Computed values

HSE run on monoclinic HfO2 in P21/c, Ba on Hf's site next to Ti on Hf's site, charge -3, spin 1/2, about C1 symmetry, nucleus: Ba with 8 O at 2.39 to 3.37 Å, part of the defect, 3.64 Å from the atom with the most spin (remark: the isotropic part lacks core polarization) finished: principal ¹³⁷Ba hyperfine value (smallest in size) = -1.27 MHz, principal ¹³⁷Ba hyperfine value (middle in size) = -1.70 MHz, principal ¹³⁷Ba hyperfine value (largest in size) = -2.64 MHz